Computed values

formula, space group, case, functional, remark, result
kochkarite (Bi₄PbTe₇), P3̄m1, (0001)-plane biaxial strain: +0.75%, PET-OMAD-S+D3(BJ) (machine-learned potential), -, elastic strain energy 0.417 meV per atom; direction-averaged in-plane stress σip (positive for tension) 0.281 GPa
rhombohedral Al₅PAs₄, R3m, (0001)-plane biaxial strain: +0.5%, vdW-DF-cx, -, me* 0.32 mₑ
Cd4SSeTe2, P3m1, +1.5% biaxial strain in the (0001) plane, PBE, doubtful: the gap is so narrow that the bands may be inverted, me* 0.05 mₑ
cubic AlAgCs₂Cl₆, Fm3̄m, -, MACE-MPA-0 (machine-learned potential), -, minimum optical phonon frequency ω_min at the Γ point (imaginary modes negative) 39.96 cm-1